{"formula": "wurtzite GaN", "sg": "P63mc", "case": "interstitial H next to interstitial H", "xc": "HSE06", "remark": "shallow levels aren't counted", "highest stable charge [e]": 2, "lowest stable charge [e]": 0}